At the r2SCAN level, cubic Sc₃Ag₃Sb₄ (space group I4̄3d) shows a Vzz(Sb) of -13.7 ×10²¹ V/m², an asymmetry parameter η of the Sb EFG tensor of 0.00, a magnitude of CQ(Sb) of 180 MHz and a max. NQR freq. (Sb) of 54.1 MHz. According to r2SCAN+rVV10, tetragonal Sr₅Sb₃O (space group I4/mcm) has a first-order pressure coefficient of the electronic gap of -13.2 meV/GPa, a computed hydrostatic deformation potential of the gap (dE_g/dlnV) of 0.50 eV, a computed direct band gap deformation potential ∂Eg,dir/∂ln V of 0.24 eV, a d ln M/d ln V of 0.34 and an incompressibility K of 37.7 GPa. At the r2SCAN+rVV10 level, SrPb2(BO3)2 (space group P-3) shows an average volume per atom of 16.9 Å3/atom. At the r2SCAN level, hexagonal Mn₂BiTe (space group P6̄m2) shows a 5s orbital population per Te atom (occupied states) of 1.9, an occupied Te 5s band center relative to the Fermi level of -11.87 eV, a 5p orbital population per Te atom (occupied states) of 4.9 and an occupied Te 5p band center relative to the Fermi level of -3.50 eV. According to r2SCAN, BaRh2AsP (space group Cmcm) has a density of states at the Fermi level of 0.42 per eV per atom. According to r2SCAN, Pt3Se2 (space group R32) has a λ at the reflectance dip of 550 nm and a reflectance at the dip of 53 %. At the r2SCAN level, monoclinic Bi₃AlSb₂O₁₁ (space group Pc) shows an E_above_hull of 5 meV/atom, a cohesive energy Ec of 4.50 eV per atom, a density ρ of 8.41 g cm⁻³ and an E_form (SOC) of -1.658 eV per atom. At the r2SCAN+rVV10 level, triclinic Y₂Ag₂USe₆ (space group P1̄) shows a formation enthalpy of -1.42 eV per atom. At the r2SCAN level, monoclinic gallium orthotantalate (GaTaO₄) (space group C2/m) shows an energy separation ΔE to the next valence band of 0.02 eV. At the r2SCAN + SOC level, monoclinic C₁₂H₂₁F₂NO₃S (space group P2₁) shows a VB spin splitting of 0.00 meV and a conduction-band spin splitting Δc of 0.00 meV. According to r2SCAN, tetragonal Ba₂In₇Ge (space group P4̄m2) has a reflectance at 450 nm of 63 %, a reflectance at 550 nm of 58 %, a reflectance at 633 nm of 58 % and a reflectance at 650 nm of 58 %. At the r2SCAN+rVV10 shifted to the HSE06 gap level, triclinic CuSb₆O₈(SO₄)₂ (space group P1̄) shows a photon energy at which the direct absorption coefficient reaches 1 μm⁻¹ of 2.94 eV, a computed E_onset − Eg of 0.03 eV, a photon energy at which the direct absorption coefficient reaches 10 μm⁻¹ of 5.74 eV, an optical absorption coefficient for vertical transitions at a wavelength of 589 nm of 0.00 per μm and a theoretical maximum power conversion efficiency of a 0.5 μm thick solar cell from direct absorption of 5.3 %. At the r2SCAN level, cubic NaGdRhH₆ (space group F4̄3m) shows a magnetic moment of 0.00 μB per atom. According to r2SCAN+U, CaGeVO5 (space group C2/c) (remark: elastically unstable) has a C46 of 43.6 GPa. At the r2SCAN+rVV10 level, AlSe2 (space group C2/m) shows a mh* along b of 0.21 m0, an effective mass of holes in the a direction of 1.9 m0 and an effective hole mass along the ab-plane normal of 3.5 m0. At the r2SCAN+U level, BaPuF6 (space group R-3m) shows a magnetic moment of 0.50 μB per atom.